Compound & System & Theory & Remark & log10 of the attempt frequency for reaction from the adsorbed state in s⁻¹ at 400 °C & log10 of the forward rate constant from the adsorbed state (s⁻¹) at 400 °C \\
\hline
a-SiO2 slab with 4.1 surface OH per nm² & reaction O-H* + MoOCl4 → O-MoOCl3* + HCl at a full inhibitor layer of butylphosphonic acid (bound by BuPO3H2 + OH* → PC4H10O3* + H2O; 3.4 per nm²), 1.45 nm² slab cell, gas phase at 10 Pa & transition-state theory on r2SCAN+rVV10 & not checked against measurements; from a constrained structure, not a true saddle; one patch of a glass that a learned potential made; the slab has a lower form; the true top may be higher; with estimated vibrations & 11.7 & -9.5 \\